Task: estimate the r²SCAN+rVV10 result for the ligand transfer F* + B(CH3)3 → CH3* + BF(CH3)2, which hands CH3 to a top Si atom (originally bonded to 3 O and 1 F) on α-cristobalite SiO2(101) with 4.9 F atoms per nm² (1.63 nm² cell).
Answer: q_TS(Si) of the reacting atom (Bader) 3.31 e, q_TS(F) of the reacting atom (Bader) -0.89 e, q_TS(B) of the reacting atom (Bader) 2.09 e and q_TS(C) of the reacting atom (Bader) -0.85 e